Computed values

| formula | space group | case | functional | remark | result |
|---|---|---|---|---|---|
| sinoite (disilicon dinitride oxide) | - | B at the Si position (B_Si) | DD-RSH-CAM | a lower state may be missing; this method missed its lab check on levels | zero phonon line (electron capture at charge 0) 5.92 eV; relaxation energy (electron capture at charge 0) 1.22 eV; mean phonon energy (electron capture at charge 0) 104 meV; lower bound on the Huang Rhys factor (electron capture at charge 0) 11.8; classical barrier to nonradiative capture (electron capture at charge 0) 4.53 eV; emission peak if radiative (electron capture at charge 0) 4.70 eV |
| amorphous InGaZnO4 | - | O atom (bonded to 2 In, 1 Ga and 1 Zn; 2.72 Å from the defect) at an O vacancy (charge +2; the missing O was bonded to 1 In and 3 Zn; nearest metals Zn at 2.2 Å, In at 2.2 Å, Zn at 2.4 Å, Zn at 2.5 Å and Zn at 3.3 Å) | LAK on r2SCAN geometries | such values missed their lab check; a learned potential made the glass | quadrupole coupling C_Q of ¹⁷O -2.81 MHz |
| clean Si(100) surface with the p(2×2) buckled-dimer reconstruction | - | one impact of a neutral 50 eV Ar atom, incident at 75° from the normal, on a line that passes 0.90 Å from Si at the top and 1.96 Å from Si 0.7 Å below the top, slab at 0 K | r2SCAN molecular dynamics | not checked against measurements; one trajectory, not a mean | number of the slab's bonds left broken (between the atoms that remain, after relaxing) 0.00 |
| lanthanum disilicide | I4_1/amd, tetragonal | N interstitial (N_i) | RPBE + defect scattering theory | not checked against measurements; another form has nearly the same energy | residual resistivity in the dilute limit (averaged over directions) 18.1 μΩ cm per at.% |
| clean monoclinic HfO2(001) surface | - | etch step *OH + *OH → *O + H2O(g) (H2O forming from OH and a neighbouring OH; once the site has reacted with 2 HBr), surface unit cell of 1.06 nm² | HSE06-D3(BJ)//r2SCAN+rVV10 | not checked against measurements; the initial surface may have a lower form; the product is barely a minimum; the surface is metastable, as it has a lower form | reaction energy (to the adsorbed products, before desorption) 1.40 eV |
| isolated neutral P–Mo atom pair | - | collision treated classically, repulsive wall only, lowest state found, as a function of relative translational energy | scalar-relativistic ωB97M-V | not checked against measurements | momentum-transfer cross section (at 100 eV) 3.79 Å²; momentum-transfer cross section (at 300 eV) 2.31 Å²; momentum-transfer cross section (at 1000 eV) 1.14 Å²; momentum-transfer cross section (at 3000 eV) 0.548 Å² |
| wurtzite BeO | P63mc | F migration by the interstitial mechanism, path: the lowest for long-range travel within one plane, charge -1 | HSE06 | not checked against measurements | migration barrier 0.49 eV |
| P21/c Hf0.5Zr0.5O2 co-doped with 12.5% Al and 6.25% Ge on the cation sublattice, charge-compensated by vacancies on 3.12% of O sites | - | unstressed, disorder represented by a single Hf13Zr13Al4Ge2O62 quasirandom cell | HSE06 on r2SCAN+rVV10 geometries | not checked against measurements | calculated band gap (counting any defect levels) 5.0 eV |
| 4H-SiC | P63mc | F on C's site, 4H polytype, charge +2, spin 1/2, on the quasi-cubic site of C, about Cs symmetry, nucleus: F with 2 Si at 1.87 to 1.90 Å, part of the defect, 2.5 Å from the atom with the most spin | r2SCAN on HSE06 geometries | this charge is never the stable one; in a test radical the isotropic part was over 25% off the all-electron value | isotropic ¹⁹F hyperfine coupling a 1861 MHz; axial ¹⁹F hyperfine coupling b (A∥ = a + 2b) 55.2 MHz |
| gas-phase dissociation ZnH(NEtMe)⁻ → ZnH⁻ + NEtMe | - | - | ωB97M-V//ωB97X-D3(BJ) | not checked against measurements; the ion is at best metastable | dissociation energy at 0 K 1.84 eV |
| [Ni(C5HF6O2)(H2O)4]⁺ cation in water | - | octahedral, triplet, ligand bound by 2 carbonyl O; ligand, in any protonation state: hexafluoroacetylacetonate | ωB97M-V/SMD//B3LYP-D4 with no outer waters | - | Wiberg bond order from Ni to the ligand's carbonyl O 0.19; Wiberg bond order from Ni to water 0.16 |
| pristine Ru(0001) | - | reaction Hf(NMe2)4 → Hf(NMe2)3* + NMe2* (Hf(NMe2)4 = tetrakis(dimethylamido)hafnium) at a full inhibitor layer of butanal (bound by butanal → C4H7O* + ½ H2; 3.8 per nm²), 1.57 nm² surface unit cell | optB88-vdW//r2SCAN+rVV10 | not checked against measurements; the inhibitors move aside, over an unknown barrier | transition-state energy (relative to the separated reactants) 1.56 eV; activation barrier (from the adsorbed state) 2.50 eV; shift of the transition-state energy by the inhibitor (inhibited less uninhibited surface, each at its best site) 4.12 eV; reaction energy (from the separated reactants to the adsorbed products) 0.97 eV |
| a-SiCN:H with 21 at.% H (modeled as Si46N32C26H28) | - | one CO molecule, lowest-energy solute site in one amorphous cell, centred 2.15 Å from the nearest atom of the solute-free host, minimum solute–host separation r(O–H) = 2.08 Å | PBE0-D3(BJ) on r2SCAN+rVV10 geometries | not checked against measurements; the glass is a bond-switching model; for the intact gas, which may also react with the glass | solution energy (from the free gas, negative if bound) 0.06 eV |
| gaseous Mo(NtBu)2Cl2 | - | name: bis(tert-butylimido)dichloromolybdenum | PBE0-D3(BJ)//ωB97X-D3(BJ) | not checked against measurements | vertical ionization energy 8.63 eV; adiabatic ionization energy 7.96 eV; vertical electron affinity 0.91 eV; adiabatic electron affinity 1.59 eV; anion vertical detachment energy 2.14 eV |
| MoH2Cp adsorbed on Mo/Si-terminated tetragonal MoSi2(110) | - | - | rev-vdW-DF2 | - | longest Mo-H bond length within the adsorbate 1.89 Å |
| a rearranged form of amorphous SiO2 with free OH, after adsorbing 5.5 HCl per nm² | - | 1.45 nm² cell | r2SCAN+rVV10 | a rebuilt layer, which a real surface needn't reach; one patch of a glass that a learned potential made | mean Bader charge before the modification (surface Si bonded to 1 Cl of the added atoms) 3.34 e; mean Bader charge after the modification (surface Si bonded to 1 Cl of the added atoms) 3.30 e; mean length of the intact back bonds to O before the modification (surface Si bonded to 1 Cl of the added atoms) 1.635 Å; mean length of the intact back bonds to O after the modification (surface Si bonded to 1 Cl of the added atoms) 1.617 Å |